Calculated properties

Calculations on MgAu3 [Pm-3m] with WC yield a density of states within about 0.2 eV of the Fermi level of 0.324 states/eV per atom.
With PBE, we obtain for SbGaP2 [P3m1] (at 6 GPa) a density of states within about 0.2 eV of the Fermi level of 0.215 states/eV per atom and a mean Fermi velocity of 5.332 10⁵ m/s.
Calculations on AlAgCoTi [P4mm] ((001) plane strained biaxially by -1.2%) with PBE yield a density of states within about 0.2 eV of the Fermi level of 0.921 states/eV per atom, an energy relative to the unstrained cell of 1.157 meV/atom and a mean in-plane stress, positive in tension of -1.274 GPa.
With PBEsol, we obtain for rhodium monotelluride [F-43m] a density of states within about 0.2 eV of the Fermi level of 0.880 states/eV per atom, a mean Fermi velocity of 6.598 10⁵ m/s and an energy relative to the P63/mmc structure of 328.1 meV/atom.
Calculations on Al3Fe [Pm-3m] with PBEsol (remark: doubtful) yield a density of states within about 0.2 eV of the Fermi level of 0.767 states/eV per atom and a mean Fermi velocity of 3.631 10⁵ m/s.
Calculations on PtIr [Pm-3m] with r²SCAN yield a density of states within about 0.2 eV of the Fermi level of 1.399 states/eV per atom.
With optB88-vdW, we obtain for Sn₂Fe₃V₃ [P-6m2] a density of states within about 0.2 eV of the Fermi level of 0.836 states/eV per atom, a spin polarisation near the Fermi level of 19.42 % and a largest spin moment on one atom of 1.935 μB.
Calculations on PbNa [P4/mmm] with PBEsol yield a density of states within about 0.2 eV of the Fermi level of 0.460 states/eV per atom, a mean Fermi velocity of 10.50 10⁵ m/s, a shear modulus (Hill average) of 14.73 GPa, a Young's modulus (Hill average) of 37.59 GPa, an elastic constant C11 of 58.02 GPa and an elastic constant C12 of 15.79 GPa.